Calculated properties

Fe5Co6Zn (Immm) by r2SCAN -> magnetic moment 2.00 μ_B/atom
Ba3YRh2O9 (P-3m1) by r2SCAN -> magnetic moment 0.20 μ_B/atom
CuCr2O4H (P-6m2) by r²SCAN+U -> magnetic moment 0.00 μ_B/atom
TiFe2Ir (P4/mmm) by r2SCAN -> magnetic moment 1.21 μ_B/atom
Ti7V6 (R-3m) by r2SCAN -> magnetic moment 0.33 μ_B/atom
Ti4Sb2N (Pbam) by r2SCAN -> magnetic moment 0.00 μ_B/atom
Y5Si3 (I4/mcm) by r2SCAN -> magnetic moment 0.09 μ_B/atom
Ag2CrF8 (P-1) by r2SCAN -> magnetic moment 0.00 μ_B/atom
Ba4SrCa4 (I4/mmm) by r2SCAN -> magnetic moment 0.00 μ_B/atom
MnSO3·3H2O (P212121) by r²SCAN+U+rVV10 -> magnetic moment 0.00 μ_B/atom
NaLiCuF4 (Imma) by r²SCAN+U -> magnetic moment 0.00 μ_B/atom
Mn3Ni4Zn (R-3m) by r2SCAN -> magnetic moment 1.84 μ_B/atom
Sc5Mg5Ag2 (C2/m) by r2SCAN -> magnetic moment 0.13 μ_B/atom
CaCo6As4 (P-6m2) by r2SCAN -> magnetic moment 0.00 μ_B/atom
Ag3CuF8 (C222) by r²SCAN+U -> magnetic moment 0.17 μ_B/atom
Sr3EuIrO6 (R-3c) by r2SCAN -> magnetic moment 0.00 μ_B/atom
Li3AmP2 (P-3m1) by r2SCAN -> magnetic moment 0.00 μ_B/atom
Sr2AlWO6 (I4/mmm) by r²SCAN+U -> magnetic moment 0.00 μ_B/atom
CuAuF5 (C2/c) by r²SCAN+U+rVV10 -> magnetic moment 0.00 μ_B/atom
Mn2Co2Ir2AlSi (P-4m2) by r2SCAN -> magnetic moment 1.13 μ_B/atom
Y2CuN (Cmcm) by r2SCAN -> magnetic moment 0.07 μ_B/atom
MgV3I8 (C2/m) by r²SCAN+U+rVV10 -> magnetic moment 0.00 μ_B/atom
Sc4Co3 (R-3m) by r2SCAN -> magnetic moment 0.00 μ_B/atom
CdFe2F6 (P42/mnm) by r²SCAN+U -> magnetic moment 0.00 μ_B/atom